Simulation summary

Within PBEsol, Hf₂MnTe₄ [C2/m] is found to have a ΔEf of -0.61 eV atom⁻¹.
Ba2PtNi3 [R-3m] was studied in MACE-MPA-0 (machine-learned potential), where its ΔEf equals -0.11 eV atom⁻¹.
Pd₃C [P6₃22] was studied in PET-OMat-S (machine-learned potential), where its ΔEf equals 0.15 eV atom⁻¹.
In experiments on GeSb2Te4 (layered tetradymite-like, R-3m), the formation enthalpy is -79.14 kJ/mol (298 K, silver-saturated, extrapolated from 455-505 K, EMF of galvanic cells). Within LDA, GeSb₂Te₄ (GST-124) [I4̄m2] (remark: doubtful: it includes the strain energy of another functional's geometry) is found to have a ΔEf of 0.04 eV atom⁻¹.